Calculated properties

| crystal | case | functional | remark | result |
|---|---|---|---|---|
| 4H-SiC | (C_Si–N_C) defect complex, 4H polytype, charge +1, Cs symmetry, local vibrational mode: the highest of 3 | r²SCAN | may lie within the host's longitudinal optical band | harmonic wavenumber 1003 cm-1; harmonic wavenumber (¹³C in place of ¹²C at the defect's C) 983 cm-1 |
| α-cristobalite SiO₂(101) with a single-silanol density of 4.9 nm⁻² | band of the torsion of CH3 bonded to N (3 modes per cell) at the reacting site after the step O-H* + HfCp(NMe2)3 → O-Hf(C5H5)(NMe2)2* + HNMe2, cell area 1.6 nm² | r²SCAN+rVV10 | such values missed their lab check in r2SCAN+rVV10; the product may have lower forms; less sure, as it couples to atoms that were held | harmonic wavenumber (intensity-weighted mean) 327 cm-1; harmonic wavenumber with D in place of H 295 cm-1 |
| otherwise H-covered Si(001)-2×1 | band of the symmetric Ge-H stretch of GeH3 bonded to Ge (one mode per cell) at the reacting site after the step GeH4(g) → GeH3* + H* (at the two atoms of one dimer (bare Ge and bare Ge)), 2.4 nm² cell | rev-vdW-DF2 | the product may have lower forms | harmonic wavenumber 2037 cm-1 |
| bare (-111) surface of monoclinic HfO₂ | gain peak (mostly the rock of CH3 bonded to N; the 3rd highest in wavenumber of 3 such) in the infrared difference spectrum (after less before, reacting groups only, field normal to the surface, 20 cm-1 line width) of the step SiMe3(NMe2) → SiMe3* + NMe2*, cell area 1.3 nm² | r²SCAN+rVV10 | such values missed their lab check in r2SCAN+rVV10; the product may have lower forms | harmonic wavenumber 1041 cm-1 |
| beta-Si₃N₄ | (Mg_Si–Si_N) defect complex, charge -2, C1 but nearly Cs symmetry, local vibrational mode: the 2nd highest of 4 found about its light atoms, mostly of atoms other than the defect's Mg | RPBE at r²SCAN's lattice | further local modes may be missing | harmonic wavenumber 1185 cm-1 |
| α-Al₂O₃ | (Ga_Al–Hᵢ) defect complex, charge +1, C1 symmetry, local vibrational mode: the 2nd highest of 3, a bend or wag of H across its bond to O | HSE06 at r²SCAN's lattice | - | harmonic wavenumber 1281 cm-1 |